Computed values

TiCl4/SiH2Cl2 thermal ALD process for TiSi2 on Si-terminated C49 TiSi2(021) (a < c < b setting), doses: 10 Pa for 2 s then 100 Pa for 10 s, with 5 s purges
functional: a mean-field microkinetic model on optB88-vdW//rev-vdW-DF2 (worse than guessing on published processes)
remark: this model missed its lab check; saturation is unsure, as dense layers rebuild the surface; no growth of TiSi2; that may be false, as this functional puts deposition too far uphill
net Si deposition per ALD cycle at 300 °C: -0.0091 atoms/nm²
net Ti deposition per ALD cycle at 300 °C: 0.00 atoms/nm²

thermal atomic layer deposition of WSi2 from W(CH3)6, followed by SiH4 and then H2, on the Si-terminated (112) surface of tetragonal WSi2, doses: 10 Pa for 2 s then 100 Pa for 10 s then 100 Pa for 10 s, with 5 s purges
functional: a mean-field microkinetic model on r2SCAN+rVV10//rev-vdW-DF2 (worse than guessing on published processes)
remark: this model missed its lab check; growth from the precursor alone may be false; the model has no sink for the precursor's carbon, so any that stays limits growth; saturation is unsure, as dense layers rebuild the surface; no growth of WSi2, with solid WC favoured; that may be false, as this functional puts deposition too far uphill; not yet steady
net Si deposition per ALD cycle at 100 °C: -0.0063 atoms/nm²
net W deposition per ALD cycle at 100 °C: 0.00 atoms/nm²

thermally activated ALD of TiSi on the (210) plane of TiSi terminated by silicon (cell edges a > c > b), dosing TiI4 and then SiH3N(CH3)2, doses: 10 Pa for 2 s then 100 Pa for 10 s, with 5 s purges
functional: a mean-field microkinetic model on rev-vdW-DF2 (worse than guessing on published processes)
remark: this model missed its lab check; saturation is unsure, as dense layers rebuild the surface; no growth of TiSi; that may be false, as this functional puts deposition too far uphill
net Si deposition per ALD cycle at 100 °C: 0.00 atoms/nm²
net Ti deposition per ALD cycle at 100 °C: 0.00 atoms/nm²
net Si deposition per ALD cycle at 200 °C: 0.00 atoms/nm²
net Ti deposition per ALD cycle at 200 °C: 0.00 atoms/nm²
net Si deposition per ALD cycle at 300 °C: 0.00 atoms/nm²
net Ti deposition per ALD cycle at 300 °C: 0.00 atoms/nm²

thermal ALD of TaSi2 on Si-terminated TaSi2(10-12) from TaCl5, then SiH3Cl, doses: 10 Pa for 2 s then 100 Pa for 10 s, with 5 s purges
functional: a mean-field microkinetic model on RPBE//rev-vdW-DF2 (worse than guessing on published processes)
remark: this model missed its lab check; some by-products' volatility is assumed; saturation is unsure, as dense layers rebuild the surface; no growth of TaSi2; that may be false, as this functional puts deposition too far uphill
net Si deposition per ALD cycle at 100 °C: 0.00 atoms/nm²
net Ta deposition per ALD cycle at 100 °C: 0.00 atoms/nm²
net Si deposition per ALD cycle at 200 °C: 0.00 atoms/nm²
net Ta deposition per ALD cycle at 200 °C: 0.00 atoms/nm²
net Si deposition per ALD cycle at 300 °C: 0.00 atoms/nm²
net Ta deposition per ALD cycle at 300 °C: 0.00 atoms/nm²